First-principles data

Formula; System; Method; Remark; C IAO charge (ground state) [e]
SiO2 on the polar faces of 4H-SiC; "C atom (bonded to 1 C at 1.25 Å and 2 Si at 1.89 to 1.92 Å; bonded to the added C; 3.3 Å into the 4H-SiC from the interface at the Si face (0001) of 4H-SiC) at interstitial C (charge +2; 4.2 Å into the 4H-SiC from the interface at the Si face (0001) of 4H-SiC) in a stack"; hybrid DFT (HSE06); one small model of the interface; -0.31